Calculated properties

- Mo₃Se₂S₄, two-dimensional (2D) nanosheet: r2SCAN+rVV10 (remark: doubtful: it includes the strain energy of another functional's geometry) formation energy from the elements -0.89 eV per atom
- SnSi₂GeO₈ (C2): SevenNet-l3i5 (machine-learned potential) isotropic shear modulus μ (Hill approximation) 22.26 GPa, Young's modulus (Voigt–Reuss–Hill average) 43.73 GPa, highest Γ-point phonon frequency of the simulation cell 1045 cm⁻¹, mixing energy relative to SiGeO₄ and SnSiO₄ in the C2221 structure 1.729 meV atom⁻¹, VRH Poisson's ratio -0.018, longitudinal acoustic velocity (polycrystalline average) 3.702 km s⁻¹
- ScLuSi₂O₇ (C2), O-site P (site 3 of 4), 1 of 21 replaced: PBEsol net spin magnetic moment per cell 1 μB, largest single-site spin moment (m_max) 0.296 μB
- SnZrSi₂O₈ (Immm): PBE average ε_∞ 4.379
- RhFe, (110) surface slab, approx. thickness 11 Å, Mg instead of the outermost Fe: PBEsol net magnetization 1.35 μB/atom
- TiAu2 (I4/mmm), (001) surface, 16.9 Å film: r2SCAN (remark: doubtful) work function Φ 5.09 eV
- TiZr₂HfO₈ (I4̄), Ti-site Ta, 1 of 4 replaced: PBEsol length of lattice vector a 5.023 Å, c lattice constant 10.34 Å, mean dopant–neighbour distance over the 4 closest atoms 1.904 Å, atomic volume change ΔΩ/Ω_0 0.264 %
- Hg₇K₂ (P3̄m1): LDA (VWN) average DOS within approximately ±0.4 eV of the Fermi level 0.349 states/eV per atom